Calculated properties

crystal, space group, theory, density of states within about 0.4 eV of the Fermi level [states/eV per atom]
Hf3TaS5Te3, P3m1, MS-PBEl, 0.345